HSE06 with spin–orbit coupling predicts that Ga2AlSb3 (gallium aluminum antimonide) in I-4m2, #119 has a undoped conductivity over relaxation time (600 K) of 0.00044 ×10¹⁸ per Ω m s and a undoped conductivity over relaxation time (900 K) of 0.022 ×10¹⁸ per Ω m s.
r2SCAN predicts that YCuZrS4 (yttrium copper zirconium sulfide) in Imma, #74 (remark: without LO-TO splitting) has a top optical phonon of 350 cm⁻¹.
r2SCAN predicts that potassium triniobate in Cmcm, #63 (at 600 K) has a lattice thermal conductivity (a) of 2.9 W/(m K), a lattice thermal conductivity (b) of 0.83 W/(m K) and a lattice thermal conductivity (c) of 1.4 W/(m K).
r2SCAN predicts that AgAlSeS in Cc, #9 (at 300 K) has a frequency below which heat is carried in 100 nm grains (50%) of 42 cm-1 and a frequency below which heat is carried in 100 nm grains (90%) of 347 cm-1.
PBEsol+U gives SrV4O9 (strontium vanadium oxide) in P4/n, #85 a highest polar longitudinal frequency of 1061 cm-1.
r2SCAN predicts that Ca2AlNbO6 (calcium aluminum niobium oxide) in P21/c, #14 has a mean linear thermal expansion (1000 K) of 10.5 ppm/K and a mean linear thermal expansion (1300 K) of 10.6 ppm/K.
r²SCAN+U and HSE06 gives Rb3FeO3 in C2/m an electronic permittivity of 2.99, an ionic permittivity of 6.17, a refractive index of 1.73, a birefringence of 0.131, a reflectance below the gap of 0.071 and an electronic polarisability of 13.5 Å³ per formula unit.
r2SCAN gives TiMnRhGe (titanium manganese rhodium germanide) in F-43m, #216 (at 300 K) a frequency below which heat is carried (50%) of 116 cm-1 and a frequency below which heat is carried (90%) of 238 cm-1.